crystal	space group	case	method	result
NaTiO(PO₄)	P2₁/c, monoclinic	T = 300 K	DFT-r2SCAN	lattice thermal conductivity along the a axis 2.5 W m⁻¹ K⁻¹; κ_L along b 2.5 W m⁻¹ K⁻¹; lattice part of the thermal conductivity along c 2.8 W m⁻¹ K⁻¹
NZP-type BaTi₄(PO₄)₆	-	T = 600 K	DFT-r2SCAN	lattice thermal conductivity along the a axis 1.4 W m⁻¹ K⁻¹; κ_L along b 1.4 W m⁻¹ K⁻¹; lattice part of the thermal conductivity along c 1.5 W m⁻¹ K⁻¹
Ca₂NiMnO₆	P312, trigonal	T = 600 K	r2SCAN+U	phonon thermal conductivity (κ_ph) 7.8 W m⁻¹ K⁻¹; isotopically pure lattice thermal conductivity 7.8 W m⁻¹ K⁻¹; κ_L at 100 nm grain size 6.4 W m⁻¹ K⁻¹; phonon thermal diffusivity 2.5 mm²/s; C_V per unit volume 3.07 MJ/(m³ K); heat-capacity-weighted mean anharmonic linewidth relative to frequency (%) 2.9
MgRh₂SnO₆	R3, rhombohedral	T = 300 K	DFT-r2SCAN	lattice thermal conductivity along the a axis 25 W m⁻¹ K⁻¹; κ_L along b 25 W m⁻¹ K⁻¹; lattice part of the thermal conductivity along c 28 W m⁻¹ K⁻¹
CaLu₂O₄	Fd-3m, cubic	T = 600 K	DFT-r2SCAN	phonon thermal conductivity (κ_ph) 6.8 W m⁻¹ K⁻¹; isotopically pure lattice thermal conductivity 6.8 W m⁻¹ K⁻¹; κ_L at 100 nm grain size 3.9 W m⁻¹ K⁻¹; phonon thermal diffusivity 2.6 mm²/s; C_V per unit volume 2.62 MJ/(m³ K); heat-capacity-weighted mean anharmonic linewidth relative to frequency (%) 3.8
PtSnS	Pca2₁, orthorhombic	T = 300 K	DFT-r2SCAN	phonon thermal conductivity (κ_ph) 13 W m⁻¹ K⁻¹; isotopically pure lattice thermal conductivity 14 W m⁻¹ K⁻¹; κ_L at 100 nm grain size 6.5 W m⁻¹ K⁻¹; phonon thermal diffusivity 6.7 mm²/s; C_V per unit volume 1.97 MJ/(m³ K); heat-capacity-weighted mean anharmonic linewidth relative to frequency (%) 0.33
Ba₂MgS₃	Pnma, orthorhombic	T = 300 K	r2SCAN+rVV10	phonon thermal conductivity (κ_ph) 2.4 W m⁻¹ K⁻¹; isotopically pure lattice thermal conductivity 2.4 W m⁻¹ K⁻¹; κ_L at 100 nm grain size 1.7 W m⁻¹ K⁻¹; phonon thermal diffusivity 1.7 mm²/s; C_V per unit volume 1.41 MJ/(m³ K); heat-capacity-weighted mean anharmonic linewidth relative to frequency (%) 1.8
Ba₃HfZr₂O₉	P-3m1, trigonal	T = 300 K	DFT-r2SCAN	phonon thermal conductivity (κ_ph) 4.7 W m⁻¹ K⁻¹; isotopically pure lattice thermal conductivity 4.7 W m⁻¹ K⁻¹; κ_L at 100 nm grain size 3.9 W m⁻¹ K⁻¹; phonon thermal diffusivity 2.0 mm²/s; C_V per unit volume 2.34 MJ/(m³ K); heat-capacity-weighted mean anharmonic linewidth relative to frequency (%) 3.1